{"formula": "NbMnIn", "sg": "P6₃/mmc", "xc": "r2SCAN", "transverse speed of sound in a polycrystal [km/s]": 2.648, "elastic Debye temperature [K]": 336.4}
{"formula": "CuBSSe", "sg": "Cc", "case": "under 16 GPa", "xc": "PBEsol", "hole mass (harmonic mean over directions) [m_e]": 0.318}
{"formula": "MnPtCu₂", "sg": "P4/mmm", "case": "under 2.5 GPa", "xc": "LDA+SOC", "net magnetic moment [μB/atom]": 1.11}
{"formula": "MoCo4Al5", "sg": "P4/mmm", "case": "+1.2% biaxial strain in the (001) plane", "xc": "HSE06", "density of states within about 0.2 eV of the Fermi level [states/eV per atom]": 0.291, "energy relative to the unstrained cell [meV/atom]": 4.312, "mean in-plane stress, positive in tension [GPa]": 4.706}
{"formula": "ZnHfN₂", "sg": "P3m1", "xc": "PBEsol", "bulk modulus [GPa]": 203}
{"formula": "SnP", "sg": "Cmc2₁", "lab value": "SnP (hexagonal): density = 4.98 g/cm³ (298 K)", "xc": "r2SCAN+D3(BJ)", "density [g/cm³]": 4.718, "mean distance to the nearest neighbour [Å]": 2.538, "lattice constant a [Å]": 3.905, "lattice constant b [Å]": 23.51, "lattice constant c [Å]": 13.77, "mean distance from the Sn site to its 4 nearest neighbours [Å]": 2.618}
{"formula": "La₃LuCo₄Sn₂", "sg": "Amm2", "case": "under 1.5 GPa", "xc": "BEEF-vdW", "density of states within about 0.2 eV of the Fermi level [states/eV per atom]": 0.983, "spin polarisation near the Fermi level [%]": -24.03, "largest spin moment on one atom [μB]": 0.746}
{"formula": "ZrNi2Cd3", "sg": "P6/mmm", "xc": "r2SCAN", "density of states within about 0.2 eV of the Fermi level [states/eV per atom]": 0.763}
{"formula": "Mg₂CdHgSeTe₃", "sg": "Pm", "xc": "MACE-MPA-0 (machine-learned potential)", "volume [Å³/atom]": 34.0}
{"formula": "Cr₃C₂", "sg": "P4/mbm", "xc": "PBEsol", "remark": "doubtful: the cell's symmetry or starting geometry may have kept it from a lower structure", "density of states within about 0.2 eV of the Fermi level [states/eV per atom]": 0.930}
{"formula": "NiCu₂Mn₂O₆", "sg": "R3", "xc": "r2SCAN", "remark": "doubtful: it includes the strain energy of another functional's geometry", "formation energy [eV/atom]": -1.38}
{"formula": "NaLiNb₂S₄", "sg": "P3̄m1", "xc": "PET-OMAD-S (machine-learned potential)", "remark": "without LO-TO splitting", "highest zone-center phonon frequency [cm-1]": 398}
{"formula": "Sr₃Ga", "sg": "P4/mmm", "xc": "PBEsol", "density of states within about 0.2 eV of the Fermi level [states/eV per atom]": 0.953, "mean Fermi velocity [10⁵ m/s]": 3.061}
{"formula": "LaFe₂Pb", "sg": "P6₃/mmc", "xc": "LDA", "bulk modulus [GPa]": 86}
{"formula": "Hf₂VS₂Se₄", "sg": "Cm", "xc": "LDA", "net magnetic moment [μB/atom]": 0.13}
{"formula": "CuAgB₂Se₄", "sg": "I4̄", "case": "+1.5% (001) biaxial strain", "xc": "LDA", "calculated smallest direct gap [eV]": 1.534}
{"formula": "SiHI₃", "sg": "P6₃", "case": "under 2 GPa", "xc": "DD-r2SCANH+SOC", "calculated band gap [eV]": 4.73}
{"formula": "MgZr₄In₅", "sg": "P4/mmm", "xc": "LDA", "remark": "doubtful: it includes the strain energy of another functional's geometry", "formation energy [eV/atom]": -0.34}
{"formula": "WMoS₃Te", "case": "free-standing 2D crystal, biaxial strain ε∥ = +1.6%", "xc": "PBEsol", "hole mass (harmonic mean over directions) [m_e]": 3.024, "energy relative to the unstrained cell [meV/atom]": 6.918, "mean in-plane stress, positive in tension [N/m]": 2.359}
{"formula": "LaWO4", "sg": "C2/c", "xc": "MACE-MPA-0 (machine-learned potential)", "shear modulus (Hill average) [GPa]": 46.63, "Young's modulus (Hill average) [GPa]": 124.1, "Poisson's ratio (Hill average)": 0.330, "longitudinal speed of sound in a polycrystal [km/s]": 4.930, "transverse speed of sound in a polycrystal [km/s]": 2.482, "elastic Debye temperature [K]": 342.7}
{"formula": "Cd₄SeSTe₂", "sg": "Aem2", "xc": "PET-MAD-S 1.6+D3(BJ) (machine-learned potential)", "bulk modulus [GPa]": 46}
{"formula": "TaW5", "sg": "C2/m", "xc": "EAM (force field)", "bulk modulus [GPa]": 286}
{"formula": "BiTlF₆", "sg": "Fm3̄m", "case": "[001] axis strained uniaxially by -2.4%", "xc": "HSE06", "density [g/cm³]": 5.183, "mean distance to the nearest neighbour [Å]": 2.153, "shortest distance from F to its first shell of neighbours [Å]": 2.109, "longest distance from F to its first shell of neighbours [Å]": 2.253, "mean transverse strain [%]": 0.257}
{"formula": "Mg2GeO4", "sg": "I-42d", "case": "+3% biaxial strain in the (001) plane", "lab value": "Mg2GeO4 (spinel, Fd-3m): optical gap = 5.1 eV (film, spectroscopic ellipsometry)", "xc": "DD-r2SCANH", "calculated smallest direct gap [eV]": 6.870}